Computed values

With r²SCAN+rVV10 with HSE06 band edges, we obtain for α-Li3N(10-10) grown on trigonal CaZn2P2(0001) a valence offset (film less substrate) of 0.0836 eV and a conduction offset (film less substrate) of 0.594 eV.

Calculations on rhombohedral Cs2HfTe3O12 in R-3m with HSE yield a computed least direct gap of 3.86 eV and a computed band gap with spin-orbit coupling of 3.39 eV.

Calculations on an Os3Ga gate electrode on a-HfSiO4 with r²SCAN (remark: a learned potential made the glass) yield a work function of the parted electrode of 4.51 eV and a unrelaxed work of separation of 0.561 J/m².

With r²SCAN+rVV10 with HSE06 band edges, we obtain for tetragonal ScVO4(110) grown on tetragonal LuVO4(110), lattice match 2 a valence offset (film less substrate) of 0.211 eV and a conduction offset (film less substrate) of -0.0711 eV.

Calculations on Fm-3m K2Pt(110) on Pm-3m BaSnO3(110) with r²SCAN+rVV10 with HSE06 band edges yield a valence offset (film less substrate) of 1.55 eV and a conduction offset (film less substrate) of 0.786 eV.

Calculations on Ti2SbTe2 (2L) with r²SCAN+rVV10 (remark: this method failed a lab check: work of separation) yield a work of separation of 0.388 J/m².

Calculations on orthorhombic BaSiO3(001) with a tetragonal Sr4P2O(101) overlayer with r²SCAN+rVV10 yield a work of separation of 0.778 J/m², a shortest distance across of 2.47 Å and an interface dipole of 0.473 eV.

With r²SCAN+rVV10 with HSE06 band edges, we obtain for monolayer PbO stacked on monolayer MoSeTe (remark: this method failed a lab check: barrier for holes) a hole barrier from the lower sheet into the upper of 0.421 eV.